DFT results

Task: estimate the HSE06 hybrid DFT result for triclinic ordered Sr$_5$N$_2$Se$_{0.5}$S$_{1.5}$ [P1].
Answer: computed electronic band gap 1.62 eV

Q: What does HSE06 hybrid DFT give for rhombohedral K$_2$MnGeF$_6$ [R$\bar{3}$] (↑↑↓ spin order)?
A: The computed electronic band gap is 4.36 eV.

Q: What does r²SCANh give for rhombohedral RaSnCl$_6$ [R$\bar{3}$]?
A: The computed electronic band gap is 4.01 eV.

Q: What does DSH give for rhombohedral Li$_7$TaO$_6$ [R3] (sheared by +1.5% between the [0001] and [11$\bar{2}$0] axes)?
A: The computed electronic band gap is 7.76 eV.

Q: What does r²SCAN+SOC give for cubic silver manganese fluoride AgMnF3 [Pm-3m, no. 221]?
A: The computed electronic band gap is 0.00 eV.

Q: What does r2SCAN meta-GGA give for orthorhombic CaNi$_2$Pd$_2$In$_6$ [Amm2]?
A: The computed electronic band gap is 0.00 eV.

Q: What does HSE06 hybrid DFT give for hexagonal PbCdSe$_2$ [P6$_3$mc] (under uniaxial strain of -4.5% in the [11$\bar{2}$0] direction, other dimensions fixed)?
A: The computed electronic band gap is 1.37 eV.

Task: estimate the r2SCAN meta-GGA result for tetragonal CrV$_2$NbN$_4$ [I$\bar{4}$m2].
Answer: computed electronic band gap 0.00 eV

Task: estimate the r2SCAN meta-GGA result for Nb3Mo2Cu2 [R3m] (at 1.5 GPa).
Answer: computed electronic band gap 0.00 eV

Task: estimate the HSE06 hybrid DFT result for monoclinic Ga$_6$As$_3$P$_2$Sb [Cm] (+2% axial strain in the [001] direction).
Answer: computed electronic band gap 0.69 eV

Q: What does PBEsol+DMFT give for tetragonal Sc$_6$Ru$_4$FeCo [P4/mmm]?
A: The computed electronic band gap is 0.00 eV.

Q: What does PBEsol0 give for orthorhombic Pb$_2$SnS$_3$ [Amm2]?
A: The computed electronic band gap is 1.65 eV.

Task: estimate the r2SCAN meta-GGA result for hexagonal SiO$_2$ (silica) [P6$_3$22] (-1.6% axial strain in the [0001] direction).
Answer: computed electronic band gap 6.13 eV
When unstrained SiO2 (phase not stated) is measured, the band gap is 9.0 eV (300 K).

Task: estimate the rVV10 result for trigonal BeZn$_5$Te$_6$ [P3m1].
Answer: computed electronic band gap 1.27 eV

Task: estimate the r2SCAN meta-GGA result for V2PtNi3 [P4/mmm] (on the lattice of V2FeNi3).
Answer: computed electronic band gap 0.00 eV

Task: estimate the r²SCANh result for Li4SnSiS6 [P1] (+4.5% uniaxial strain along [100]).
Answer: computed electronic band gap 3.43 eV

Task: estimate the r²SCAN0 result for orthorhombic ordered Mg$_{0.4}$Cd$_{0.4}$Zn$_{0.2}$Se [Imm2] (in the unit cell of Mg$_2$Cd$_2$ZnS$_5$).
Answer: computed electronic band gap 3.87 eV

Q: What does B3LYP give for tetragonal KIn$_3$Sb$_2$Te$_2$ [P$\bar{4}$m2]?
A: The computed electronic band gap is 1.09 eV.

Task: estimate the DFT-LDA result for rock-salt yttrium nitride (sheared by +3.38% between the [001] and [110] axes).
Answer: computed electronic band gap 0.00 eV
As measured, unstrained YN (Fm-3m) has a band gap of 1.5 eV.

Task: estimate the DFT (PBEsol) result for Mg4Sn3 [Immm] (+3.6% shear strain between [100] and [010]).
Answer: computed electronic band gap 0.00 eV

Q: What does HSE06 hybrid DFT give for monoclinic SrTaO$_2$ [C2/m]?
A: The computed electronic band gap is 0.00 eV.

Q: What does DFT-LDA give for monoclinic FeTi$_2$Si$_2$ [C2/m] ((001) in-plane biaxial strain of -2%)?
A: The computed electronic band gap is 0.00 eV.

Q: What does r²SCANh give for triclinic C$_{34}$H$_{42}$N$_6$NiS$_4$ [P$\bar{1}$] (P = 0.5 GPa)?
A: The computed electronic band gap is 1.16 eV.

Task: estimate the HSE06 hybrid DFT result for Mg2AlBiO6 [R3] (+0.8% biaxial strain in the (0001) plane).
Answer: computed electronic band gap 3.16 eV

Task: estimate the PBEsol+DMFT result for tetragonal TiNiCo$_2$ [P4/mmm] (in the unit cell of TiRhCo$_2$).
Answer: computed electronic band gap 0.00 eV

Task: estimate the DFT-LDA result for tetragonal MoNi$_9$Bi$_2$ [P4/mmm].
Answer: computed electronic band gap 0.00 eV

Q: What does DFT (PBEsol) give for monoclinic CuBiO$_2$ [P2$_1$/m] ((001) in-plane biaxial strain of -2.25%, no out-of-plane cell relaxation)?
A: The computed electronic band gap is 0.68 eV.

Q: What does HSE06 hybrid DFT give for cubic sodium gold telluride Na3AuTe2 [I4132, no. 214]?
A: The computed electronic band gap is 2.96 eV.

Task: estimate the DD-PBE0 result for beta-TaNO [P2$_1$/c].
Answer: computed electronic band gap 2.95 eV
As measured, it has a band gap of 2.5 eV (approximate value).

Q: What does HSE12 give for monoclinic Bi$_3$As$_5$Te$_6$ [Pm] ((001) in-plane biaxial strain of +2%)?
A: The computed electronic band gap is 0.00 eV.

Task: estimate the HSE12s result for trigonal TiPt$_2$Si$_6$ [P$\bar{3}$m1].
Answer: computed electronic band gap 0.00 eV

Q: What does HSE06 hybrid DFT give for trigonal BaOsGeO$_6$ [P$\bar{3}$1c]?
A: The computed electronic band gap is 1.47 eV.